First-principles data

titanium(IV) telluride (Pa-3)
functional: r²SCAN
net magnetic moment: 0.66 μB per atom

TaCo2 (Fd-3m), +1.5% equibiaxial strain in (001)
functional: HSE
net magnetic moment: 1.41 μB per atom

Fe5Co2Ni (Cmm2), uniaxial ε_[100] = +2%, ε⊥ = 0
functional: SOGGA
net magnetic moment: 2.04 μB per atom

CsScMnCl6 (P312)
functional: HSE
net magnetic moment: 0.56 μB per atom

Mn3STe2 (P3m1), on the lattice of Zn3STe2
functional: HSE
net magnetic moment: 2.50 μB per atom

Fe2ScO (I41/amd), in the Fe2InO lattice
functional: GGA-PBEsol
net magnetic moment: 0.00 μB per atom

FeMn6Pd (Pmm2)
functional: GGA-PBEsol
net magnetic moment: 0.01 μB per atom

MgNiO2 (Pmmm)
functional: LDA+U
net magnetic moment: 0.00 μB per atom